First-principles data

Compound  Space group  System  Theory  Result
SnSbF  P-6m2, hexagonal  -  WC  density of states within about 0.2 eV of the Fermi level 0.484 states/eV per atom; mean Fermi velocity 6.898 10⁵ m/s
V2RuFe  P4/mmm, tetragonal  -  PBEsol  density of states within about 0.2 eV of the Fermi level 1.233 states/eV per atom; spin polarisation near the Fermi level 44.59 %; largest spin moment on one atom 1.274 μB
CrZn3As2Cl2  Cmm2, orthorhombic  +2.25% shear strain between [010] and [001]  PBEsol  density of states within about 0.2 eV of the Fermi level 0.245 states/eV per atom; spin polarisation near the Fermi level 84.18 %; largest spin moment on one atom 3.305 μB; energy relative to the unstrained cell 0.811 meV/atom; shear stress 0.584 GPa
rock-salt SiC  Fm-3m  -  LDA+SOC  density of states within about 0.2 eV of the Fermi level 0.157 states/eV per atom; mean Fermi velocity 5.017 10⁵ m/s
Ag3NiAl4  R3, rhombohedral  -  PW91  density of states within about 0.2 eV of the Fermi level 0.279 states/eV per atom
ordered Sn0.4Ge0.6  Cm, monoclinic  -  r2SCAN  density of states within about 0.2 eV of the Fermi level 0.021 states/eV per atom
Hf3ScN4  Pm-3m  -  PBEsol  density of states within about 0.2 eV of the Fermi level 0.256 states/eV per atom
Cu2Sb  P4/nmm, tetragonal  -1.5% uniaxial strain along [110]  LDA  density of states within about 0.2 eV of the Fermi level 0.296 states/eV per atom